DFT results

When the reaction Hf-O + HCl → Hf-Cl + H-O of one molecule with one Hf-O bond in HfO2 with an amorphous structure (at one 1.92 Å bond picked for a low transition state and for a low product, with the attacked Hf bonded to 7 O, and the leaving O to 2 Hf at an angle of 113° to the bond, before the molecule comes) is calculated with r²SCAN+rVV10 (remark: a learned potential made the glass), the Bader charge of the attacked Hf is 2.59 e and the Bader charge of the leaving O is -1.23 e.
We ran rev-vdW-DF2//r²SCAN+rVV10 on the reaction Al(acac)* + F* + Sn(acac)2(g) → Al(acac)2* + SnF(acac)(g) at a top Al atom (originally bonded to 2 O and 2 F) on F-covered amorphous Al2O3 (7.2 F atoms/nm²) (in-plane supercell area: 1.11 nm2) (remark: not checked against measurements; crowded by its periodic images; one patch of a glass that a learned potential made; the surface is metastable, as it has a lower form) and found that its reaction energy of the ligand's uptake is -0.09 eV.
We ran LAK on r²SCAN geometries on an O atom (bonded to 1 In and 3 Zn; 2.89 Å from the defect) at an O vacancy (charge +2; the missing O was bonded to 1 In, 1 Ga and 2 Zn; nearest metals In at 2.2 Å, Zn at 2.6 Å, Zn at 2.8 Å, Ga at 2.9 Å and Zn at 3.0 Å) in amorphous InGaZnO_x (In/Ga/Zn molar ratio 5/1/6) (remark: such values missed their lab check; a learned potential made the glass; the structure isn't a minimum in HSE06) and found that its quadrupole coupling C_Q of ¹⁷O is -1.77 MHz.
We ran a mean-field microkinetic model on optB88-vdW//rev-vdW-DF2 (worse than guessing on published processes) on CoSi2 deposition on silicon-terminated CoSi2(111) by thermal ALD with alternating exposures to Co(C5H7O2)2 (first) and SiH2Cl2 (doses: 10 Pa for 2 s then 100 Pa for 10 s, with 5 s purges, acac: acetylacetonate) (remark: this model missed its lab check; growth from the precursor alone may be false; the model has no sink for the precursor's carbon, so any that stays limits growth; saturation is unsure, as dense layers rebuild the surface; no growth of CoSi2, with solid SiO2 favoured; that may be false, as this functional puts deposition too far uphill; not yet steady) and found that its net Co growth per cycle (200 °C) is 0.00 atoms/nm² and its net Si growth per cycle (200 °C) is 0.0087 atoms/nm².
We ran ωB97M-V//ωB97X-D3(BJ) on the gas-phase dissociation AlH2(OSiMe3)⁺ → AlH(OSiMe3) + H⁺ (remark: not checked against measurements) and found that its dissociation energy at 0 K is 7.96 eV.
We ran r²SCAN-D4//ωB97X-D3(BJ) on the gas-phase dissociative ionization e⁻ + ReO2(NMe2) → ReO(NMe2) + O⁺ + 2 e⁻ (remark: not checked against measurements) and found that its thermochemical threshold energy at 0 K is 21.20 eV.
We ran PBE0-D3(BJ) on r²SCAN+rVV10 geometries on the reaction Mg-O + H2O → Mg-OH + H-O of one molecule with one Mg-O bond in MgSiO3 with an amorphous structure (reaction at one typical 1.99 Å bond, where the attacked Mg has 5 O ligands and the departing O binds 1 Si and 2 Mg at 121° and 145° to that bond) (remark: a learned potential made the glass) and found that its calculated gap of the cell at Γ (before the molecule comes) is 6.20 eV and its calculated gap of the cell at Γ (with the molecule beside it, before it reacts) is 6.22 eV.
We ran r²SCAN with HSE06 band edges on the point defect Ru_{Sr} in cubic strontium titanium oxide (space group #221) (remark: such peaks were too low in GaN) and found that its emission peak if radiative (hole capture at charge +1) is 1.05 eV.
We ran GGA-PBEsol on a Cu monomer on a pseudomorphic Ru monolayer supported on Cu(111) (remark: not checked against measurements; the adatom is metastable, as it's lower once it enters or rearranges the surface; a lower route may have been missed; the adatom is partly embedded, or the surface buckles under it; the added element's arrangement is assumed) and found that its hopping diffusion barrier in the easiest direction is 0.340 eV.
When one Kr atom in low-density amorphous SiO2 network (closest guest–host pair Kr···O at 2.98 Å, in one cell's bottleneck, bounded by a ring of 9 Si plus 9 O and centred 2.76 Å from the nearest atom of the glass without the guest) is calculated with r²SCAN on r²SCAN+rVV10 geometries (remark: not checked against measurements; the glass is a bond-switching model), the barrier to permeation (highest point of the easiest path through the glass, relative to the free gas) is 0.29 eV and the barrier to diffusion (highest point of the easiest path through the glass, relative to the lowest site) is 0.37 eV.
We ran PBE0-D3(BJ) on r²SCAN+rVV10 geometries on the reaction Si-O + NH3 → Si-NH2 + H-O of one molecule with one Si-O bond in amorphous Al2SiO5 (at one 1.66 Å bond picked as typical, with the attacked Si bonded to 4 O, and the leaving O to 1 Si and 2 Al at angles of 106° and 116° to the bond) (remark: the same calculation in r2SCAN+rVV10 missed its lab check on reaction energies; a learned potential made the glass; other bonds change too; the search is unsure in glasses with a metal; the attacked bond doesn't fully break) and found that its reaction energy (from the free gas and the empty glass, negative if favourable) is 1.12 eV.
We ran r²SCAN on the (H_{i} + O_{N}) complex in wurtzite gallium(III) nitride (charge 0, Cs symmetry, atom: the defect's O, with 4 Ga and 1 H as neighbours) and found that its single-atom (Einstein) wavenumber (stiffest axis, with all other atoms held) is 538 cm-1, its single-atom (Einstein) wavenumber (middle axis, with all other atoms held) is 491 cm-1 and its single-atom (Einstein) wavenumber (softest axis, with all other atoms held) is 314 cm-1.
When the aqueous reaction of H3PO4 with Si(NH2)F2–NH2 (a molecular model of silicon nitride) to cleave the Si–N linkage (3 additional explicit water molecules, 1 M etchant, associative mechanism) is calculated with ωB97M-V/SMD//B3LYP-D4 (remark: this method missed its lab check), the electronic energy of the third transition state relative to the separated reactants (H transfer) is -89.5 kJ/mol, the electronic energy of the fourth intermediate relative to the separated reactants (adduct) is -138.9 kJ/mol, the electronic energy of the fourth transition state relative to the separated reactants (Si-O forms) is -122.7 kJ/mol, the electronic energy of the fifth intermediate relative to the separated reactants (adduct) is -166.4 kJ/mol, the electronic energy of the fifth transition state relative to the separated reactants (2 H transfers) is -159.5 kJ/mol and the electronic energy of the sixth intermediate relative to the separated reactants (adduct) is -181.9 kJ/mol.
When an O atom (bonded to 2 In and 1 Zn; 3.61 Å from the defect) at an O vacancy (charge +2; the missing O was bonded to 1 In, 2 Ga and 1 Zn; nearest metals Ga at 2.1 Å, Ga at 2.2 Å, In at 2.5 Å, Zn at 2.8 Å and Ga at 3.7 Å) in reduced-density amorphous InGaZnO4 (ρ = 5.53 g cm⁻³) is calculated with HSE06 on r²SCAN geometries (remark: such values missed their lab check; a learned potential made the glass), the quadrupole coupling C_Q of ¹⁷O is 4.95 MHz.
When MeSO3H adsorbed on Ru(0001), with a quarter layer of O in hcp hollows (2×2) (molecular adsorption, coverage 0.99 nm⁻²) is calculated with vdW-DF2 (remark: not checked against measurements; at best metastable, as a reacted form is lower in r2SCAN+rVV10), the adsorption energy (negative if bound) is -0.99 eV.
We ran PBE0-D3(BJ)//ωB97X-D3(BJ) on the gas-phase dissociative electron attachment e⁻ + SnH2(CF3) → SnH2⁻ + CF3 (remark: not checked against measurements) and found that its thermochemical threshold energy at 0 K is 0.38 eV.
We ran PBEsol ΔSCF on r²SCAN+rVV10 geometries on a surface Ru atom (bonded to 6 Al and 4 Ru, and to Cl and Al of the adsorbate; 0.1 Å above the adsorbate-free surface's top heavy atom; one of 2 alike) beside intact adsorbed AlCl3 on bare RuAl (110) substrate (surface coverage 1.00 nm⁻²) (remark: its lab check passed, but had no case like this; its calibration, in a metal, may not carry over; at best metastable, as a reacted form is lower) and found that its core-level Ru 3d5/2 binding energy (from the Fermi level, calibrated to one measured line) is 278.82 eV.
When SiClI adsorbed on Co/Si-terminated CoSi(100) is calculated with rev-vdW-DF2, the shortest bond from adsorbate Cl to surface Co is 2.43 Å, the shortest bond from adsorbate Si to surface Co is 2.28 Å, the shortest bond from adsorbate Si to surface Si is 2.54 Å, the shortest bond from adsorbate I to surface Co is 2.62 Å, the shortest bond from adsorbate I to surface Si is 2.92 Å and the Cl-Si bond length within the adsorbate is 2.29 Å.
We ran HSE06-D3(BJ)//r²SCAN+rVV10 with a CCSD(T) cluster correction on the reaction GeCl2(g) → GeCl2* (addition to dangling bonds; the Ge atom bridges the two sites) at two bonded surface atoms (bare Ge and bare Ge) on otherwise H-terminated Si(110) (1.25 nm² simulation cell) (remark: not checked against measurements) and found that its reaction energy (from the separated reactants to the product) is -1.06 eV.
When the gas-phase reaction IrF5 + SiH4 → IrHF4 + SiH3F is calculated with ωB97M-V//PBE0-D3(BJ) (remark: not checked against measurements; spin-orbit coupling is treated only roughly; a ground state's spin is unsure), the reaction enthalpy at 298 K is -278.3 kJ/mol, the Gibbs energy of reaction at 298 K and 1 bar is -280 kJ/mol, the Gibbs energy of reaction at 500 K and 1 bar is -282 kJ/mol and the Gibbs energy of reaction at 700 K and 1 bar is -284 kJ/mol.
We ran r²SCAN on Fe (iron) (space group #229) (shear plane (001), shear direction [100], remaining stresses zero) (remark: the same calculation in PBEsol missed its lab check; functionals differ widely for this metal) and found that its ideal shear strength (first peak of the true stress) is 10.8 GPa.
We ran HSE on interstitial H near the interface of Al2O3 on GaN(0001) (3.5 Å into the GaN from interface 2, the N face, (000-1), of GaN against Al2O3, bonded to 1 N at charge +1, bonded to 3 Ga at charge -1) (remark: one site in one model; shallow levels aren't counted; its depth differs with its charge) and found that its stable charge with the Fermi level at the VBM of GaN is 1 e and its stable charge with the Fermi level at the CBM of GaN is -1 e.
We ran PBE0-D3(BJ) on the gas-phase reaction AlMe2Cl(PMe3) → AlMe2Cl + PMe3 (remark: this method missed its lab check) and found that its bond dissociation enthalpy at 298 K is 115.0 kJ/mol and its reaction entropy at 298 K and 1 bar is 163 J/(mol K).
When a Ga atom (bonded to 5 O at 1.84 to 2.09 Å) in amorphous InGaZnO_x (In/Ga/Zn molar ratio 1/3/2) (pristine structure from quench run 7) is calculated with HSE06 on r²SCAN geometries (remark: such values missed their lab check; a learned potential made the glass; the sign means little, as η is near 1), the quadrupole coupling C_Q of ⁷¹Ga is 17.1 MHz.
We ran RPBE on the hcp Ru(0001) / about 10 Å of melt-quenched Ta / hcp Ru(0001) junction (most stable of 3 small samples, stacking sequence given bottom to top, close-packed rows aligned) (remark: the same calculation in r2SCAN missed its lab check; a learned potential made the glass) and found that its rigid work of separation (at the weakest rigid cut) is 4.35 J/m², its rigid work of separation (between the lower Ru and the Ta) is 4.93 J/m² and its rigid work of separation (between the Ta and the upper Ru) is 4.89 J/m².
When SiHCl3 on AlN(0001) where each top Al atom carries either NH2 (three in four) or NH3 (one in four) (molecular adsorption, coverage 1.00 nm⁻²) is calculated with r²SCAN+rVV10 (remark: the slab has an unscreened polarization field), the net Bader charge on the adsorbate is 0.00 e and the vacuum level shift on adsorption is -0.28 eV.
We ran HSE06 + Boltzmann transport with a constant relaxation time on B2 nickel monoaluminide (cell and coordinates from the r²SCAN meta-GGA) (remark: the same calculation in r2SCAN missed its lab check on Hall coefficients for a constant mean free path) and found that its ordinary weak-field Hall coefficient at 295 K (negative if electron-like) is 0.406 ×10⁻¹⁰ m³/C.
We ran CCSD(T)//ωB97X-D3(BJ) on the gas-phase dissociation AlF3(OMe2) → AlF3 + Me2O (remark: not checked against measurements) and found that its bond dissociation energy at 0 K is 1.54 eV.
We ran RPBE on rescaled r²SCAN geometries on a freestanding 1.07-nm-thick (001)-oriented thin film of TiSi2 (titanium disilicide) (space group #70) (a < b < c setting, 5 atomic layers thick, ordered F adlayer on the top surface at 5.1 atoms/nm², T = 300 K, transport along [100]) (remark: not checked against measurements) and found that its ballistic conductance per width (Fermi level shifted by -0.2 eV) is 6.83 G₀/nm, its ballistic conductance per width (Fermi level shifted by -0.1 eV) is 5.95 G₀/nm, its ballistic conductance per width (Fermi level shifted by +0.1 eV) is 5.94 G₀/nm and its ballistic conductance per width (Fermi level shifted by +0.2 eV) is 7.03 G₀/nm.
We ran r²SCAN on a Zn atom (neighbours O at 1.85, 1.87 and 1.99 Å; nearest metal Zn at 3.10 Å; 1.89 Å from the defect) at an O vacancy (charge +2; the missing O was bonded to 3 In and 1 Zn; nearest metals Zn at 1.9 Å, In at 2.3 Å, In at 2.4 Å, In at 2.6 Å and In at 3.4 Å) in amorphous InGaZnO_x (In/Ga/Zn molar ratio 3/1/2) (remark: such values missed their lab check; a learned potential made the glass; includes a lasting rearrangement of the glass) and found that its quadrupole coupling C_Q of ⁶⁷Zn is 49.1 MHz and its field-gradient asymmetry η is 0.66.
We ran r²SCAN + transition-state theory with r²SCAN vibrations on a surface Ca vacancy on Ca-terminated Al2Ca(111) (C15 structure) (terminating atoms displaced, lowest energy found at the periodicity of the truncated bulk) (remark: this method missed its lab check on pure metals' adatoms; this form of the face wouldn't be stable in equilibrium) and found that its log10 of the defect's own diffusion coefficient in cm²/s at 300 °C is -6.6.
When the reaction aniline → C6H6N* + H* (by C-H scission) on clean Mo(110) surface (1.12 nm² periodic slab model) is calculated with RPBE//r²SCAN+rVV10 (remark: not checked against measurements), the reaction energy (from the separated reactants to the adsorbed products) is -1.21 eV.